## Ag5O6PbSn (P312, no. 149), point defect V_O^0, 26-atom cell
DFT (LDA) results
remark: doubtful: the average over energy may be far from the value at the Fermi level itself, and can even change the other way
density of states N(E) averaged over approximately E_F ± 0.4 eV: 0.113 states/eV per atom

## B3 OZn
HSE06@PBE results
calculated band gap: 2.4 eV
measured: band gap = 3.27 eV (zinc blende)

## CTa (I4/mmm, no. 139), point defect V_Ta^0, under -1.6% of biaxial strain in the (001) plane, 32-atom cell, C-rich
SevenNet-0 (machine-learned potential) results
E_f: 1.6 eV

## Co3Ge2SeS (R3m)
DFT (PBEsol) results
calculated band gap: 0.0 eV

## LiZnP (F-43m), (110) surface, 18.3 Å film
PBE0@PBE results
electron affinity (EA): 2.4 eV

## O4TaV (Cmmm, no. 65)
vdW-DF results
net spin moment: 0.3 μB/atom

## CoIrSi2(100) surface (P21, no. 4), 9.1 Å film
vdW-DF results
remark: doubtful: it includes the strain energy of another functional's geometry
specific surface energy: 1.9 J/m2

## ordered ThSe0.5S2.5 (Pm, no. 6), 2D sheet, 1 layer
r2SCAN+D3(BJ) results
average nearest-neighbour interatomic distance: 2.508 Å
height difference Δz between the highest and lowest atoms: 6.433 Å
cell length a: 4.154 Å
cell parameter along the b axis: 5.456 Å

## HfTaSe4, Cl substituting for Se (next to 1 Hf and 2 Ta) in a sheet, under -3% of biaxial strain in its plane, 6.25% Cl
DFT (r2SCAN) results
workfunction: 4.7 eV

## Al2TeSe (P-6m2)
DFT (LDA) results
harmonic mean of the directional hole effective masses: 0.295 m_0

## LaO9P3 (C2221, no. 20), point defect N_O (site 4 of 5), 1 in 18
SevenNet-l3i5 (machine-learned potential) results
energy of substitution: 5.3 eV

## wolframite-type MnO4W(001) surface, 10.0 Å film
DFT (PBEsol) results
maximum local spin moment: 4.353 μB

## ordered In0.5Al0.5N(11-20) surface (P3m1, no. 156), 5.0 Å film
PET-MAD-S 1.6+D3(BJ) (machine-learned potential) results
specific surface energy: 1.9 J/m2

## ordered Hf0.5Ti0.5Si2 (Amm2, no. 38), point defect Ta_Hf, 1 in 9
DFT (PBE) results
energy of substitution: 0.8 eV

## C3Hf4N (P4/mmm, no. 123), point defect O_N, under +1.6% of biaxial strain in the (001) plane, 1 in 4
DFT (PBE) results
density of states N(E) averaged over approximately E_F ± 0.4 eV: 0.193 states/eV per atom

## ZnSe, (110) film, about 8 Å thick
PBE0@PBE results
calculated E_g^dir: 3.635 eV

## AuP2Tl (R3m, no. 160), point defect V_Au^0, 28-atom cell
DFT (PBEsol) results
density of states N(E) averaged over approximately E_F ± 0.4 eV: 0.453 states/eV per atom

## CN2Ta3(010) surface (Amm2, no. 38), 4.6 Å film
DFT (PBE) results
average nearest-neighbour interatomic distance: 2.029 Å
geometric slab thickness excluding atomic radii: 3.516 Å
shortest interatomic distance d_min: 2.001 Å

## Ba2O6RuSn (Fm-3m, no. 225)
MACE-MPA-0 (machine-learned potential) results
average volume per atom: 14 Å^3/atom

## ordered Cd0.5Hg0.5S(100) surface (Pmn21, no. 31), 12.7 Å film
revTPSS results
remark: doubtful: it includes the strain energy of another functional's geometry
specific surface energy: 0.2 J/m2

## AlAuTe2 (R3m, no. 160)
SevenNet-0 (machine-learned potential) results
formation enthalpy: -0.3 eV/atom

## N3Nb2Ta (R32, no. 155), point defect V_Ta^0, under -1% of biaxial strain in the (0001) plane, 24-atom cell
DFT (PBEsol) results
average outward displacement of the defect's nearest neighbors: 0.115 Å
maximum host-atom displacement: 0.117 Å

## ordered AuZn0.25Cd0.75 (R-3m, no. 166)
DFT (PBEsol) results
average volume per atom: 18 Å^3/atom

## GeSi2 (Cm), neutral Ge interstitial, 36-atom cell, Ge-rich
DFT (PBEsol) results
remark: doubtful
E_f: 2.7 eV